Simulation summary

* SrYZn2Ga2 (C2/m), La substituting for Sr, 1 in 4: r²SCAN length of lattice vector a 7.696 Å, b-axis length 4.442 Å, c-axis lattice parameter 7.773 Å, average of the 14 shortest interatomic distances from the doping site 3.469 Å, relative variation of the volume per atom -0.997 %
* A15 Ta3Sn, substitutional Mo on the Sn site (Mo_{Sn}), 1 of 8 replaced: PBEsol substitution energy E_sub -0.1 eV
* Fe3RuP4 (C2): r²SCAN isotropic aggregate V_P 6.807 km s⁻¹, shear sound speed (polycrystalline) 3.378 km s⁻¹, Debye characteristic temperature from elastic data 493.6 K
* SnS2 (I41/amd), substitutional Ru on the Sn site (Ru_{Sn}), 1 of 8 replaced: N12 substitution energy E_sub 0.9 eV
* MgIrAgIn (F-43m), neutral vacancy on the Ir sublattice (V_{Ir}), 32-atom simulation cell: PBEsol DOS within ~0.4 eV of E_F 0.359 states/eV per atom
* Hf4GaN2 (P21/m), neutral N antisite on the Ga site (N_{Ga}), 28-atom supercell, elemental reference states: HSE06 (remark: doubtful: it includes the strain energy of another functional's geometry) defect formation enthalpy ΔH_f -1.0 eV
* AgGa2AsSe2 (I-4m2): r²SCAN+D4 heat of formation -0.5 eV atom⁻¹
* MoAlN2 (P3m1): r²SCAN+SOC (remark: doubtful: it includes the strain energy of another functional's geometry) heat of formation -0.7 eV atom⁻¹
* FePd5, (010) film, ≈11 Å thick, Pd → Ni substitution at the outermost Pd sites: HSE03 (remark: doubtful) DOS within ~0.2 eV of E_F 0.474 states/eV per atom
* IrCo(001) surface (I41/amd), 3.7 Å thick film: r²SCAN (remark: doubtful: it includes the strain energy of another functional's geometry) surface energy γ 2.7 J m-2
* Mg3Zn2 (Immm), (100) surface, 6.6 Å film: PET-OMat-S (machine-learned potential) surface energy γ 0.7 J m-2
* BaCuSe2(100) surface (P4/nmm), 9.1 Å thick film: MS1 (remark: doubtful: it includes the strain energy of another functional's geometry) surface energy γ 0.5 J m-2
* PdNi2Al3(110) surface (P4/mmm), 8.2 Å thick film: HISS (remark: doubtful) DOS within ~0.2 eV of E_F 0.300 states/eV per atom
* Sr2YS3 (P-3m1), neutral interstitial Xe (Xe_{i}), 24-atom supercell, elemental reference states: LDA (remark: doubtful: it includes the strain energy of another functional's geometry) defect formation enthalpy ΔH_f 6.1 eV
* Sc3Ni2In4 (P-6), substitutional Cd on the In site (Cd_{In}) (11-fold site), 1 of 12 replaced: HSE06 substitution energy E_sub 0.2 eV
* NaHS (R3m), substitutional P on the S site (P_{S}), 1 of 12 replaced: vdW-DF-C09 total spin moment m_s of the cell 1 Bohr magnetons, maximum local spin moment 0.639 Bohr magnetons
* Y6AlSb2(10-10) surface (P-62m), 14.1 Å thick film: HSE06 electron work function 3.0 eV
* ScGa2CrO6 (R3): AK13 (remark: doubtful) electron effective mass 2.70 m0
* wolframite-type ScNbO4 (P2/c), substitutional Re on the Nb site (Re_{Nb}), doped with 25% rhenium: HSE06 length of lattice vector a 4.790 Å, b-axis length 5.652 Å, c-axis lattice parameter 5.117 Å, average of the 6 shortest interatomic distances from the doping site 1.966 Å, relative variation of the volume per atom -0.167 %
* Sn3GeSe4S4 (P1): rev-vdW-DF2 electron effective mass 0.22 m0
* Pt2CuS4 (P-1), substitutional Te on the S site (Te_{S}) (next to 2 Cu and 2 Pt), 1 of 24 replaced: r²SCAN+D3(BJ)+SOC (remark: doubtful: it includes the strain energy of another functional's geometry) substitution energy E_sub 0.8 eV
* BaPt4In6 (P-6m2), substitutional Al on the In site (Al_{In}) (12-fold site), 1 of 18 replaced: r²SCAN+SOC DOS within ~0.4 eV of E_F 0.345 states/eV per atom
* EuCrO3(100) surface (Pnma), 8.1 Å thick film: PBEsol (remark: not the ground state) electron work function 4.3 eV
* SrEu3Mg4Bi8 (Amm2): r²SCAN average volume per atom 31 Å³/atom